Computed values

Calculations on TaRuCo₂ [I4/mmm, tetragonal] with PBEsol yield a density of states within about 0.2 eV of the Fermi level of 0.837 states/eV per atom and a mean Fermi velocity of 2.960 10⁵ m/s.

With optPBE-vdW, we obtain for TiInF₆ [R3̄m, rhombohedral] a density of states within about 0.2 eV of the Fermi level of 0.419 states/eV per atom and a largest spin moment on one atom of 0.000 μB.

With rVV10, we obtain for C₅H₈F₄N₂O [C2/c, monoclinic] ((001) biaxial strain, ε = -0.75%) (remark: doubtful) a mean electron mass of 3.35 electron masses.

With HSE06, we obtain for NaRhS₂ [P3̄m1, trigonal] an energy of formation of -0.98 eV per atom.